Computed values

In2Ga2As3Sb (Pm) | PBE | calculated bandgap energy: 0.0 eV
YSc2N3 (Immm), (010) surface plane, 9.3 Å thick | PBE (remark: doubtful: the gap is so narrow that the bands may be crossed or inverted) | calculated bandgap energy: 0.1 eV